{"formula": "the reaction TiF4* + AlH3* → AlH3F* + TiF3* on Al-terminated Al3Ti(110)", "xc": "r²SCAN+rVV10//rev-vdW-DF2", "remark": "this method puts whole depositions too far uphill; may include the slab's own magnetism", "ΔE_rxn (species adsorbed separately) [eV]": 0.52}